Calculated properties

A Si atom (bonded to 3 N at 1.79 to 1.86 Å and 1 Ga at 2.47 Å; 1.6 Å from the defect's centre; 0.8 Å into the amorphous Si3N4 from the interface at the N face (000-1) of Al0.25Ga0.75N) at an N vacancy (charge -1; 0.8 Å into the Al0.25Ga0.75N from the interface at the N face (000-1) of Al0.25Ga0.75N) in a stack of Si<sub>3</sub>N<sub>4</sub>/Al<sub>0.25</sub>Ga<sub>0.75</sub>N structure with polar interfaces was studied in PBEsol ΔSCF on HSE06 geometries (remark: atoms' shifts narrowly missed their lab check; one small model of the interface; the frozen core made Si's shifts 12% too large in test molecules), where its silicon 2p binding energy minus its average over the interior of the amorphous Si<sub>3</sub>N<sub>4</sub> lacking the defect equals -0.91 eV, its Si 2p core-level shift in the initial-state approximation, relative to the average for atoms inside the amorphous Si<sub>3</sub>N<sub>4</sub> in the absence of the defect equals -0.31 eV and its Si 2p final-state shift, referenced to the mean peak position in the interior of the pristine amorphous Si<sub>3</sub>N<sub>4</sub> equals -0.60 eV. Within PBEsol ΔSCF on HSE06 geometries, a Si atom (bonded to 1 O at 1.60 Å, 1 F at 1.67 Å and 2 Si at 2.33 to 2.36 Å; bonded to the added F; 0.5 Å into the Si from the interface) at an O vacancy with added F (charge +1; 0.5 Å into the amorphous HfO2 from the interface) in a stack of HfO2 on Si(001) (remark: atoms' shifts narrowly missed their lab check; one small model of the interface; the frozen core made Si's shifts 12% too large in test molecules) is found to have a Si 2p core-level shift relative to the same atom in the defect-free structure of 0.22 eV, a contribution of initial-state effects to the silicon 2p XPS shift compared with the same atom without the defect of 0.15 eV and a final-state (screening) contribution to the Si 2p binding energy shift relative to the same atom in the defect-free structure of 0.07 eV.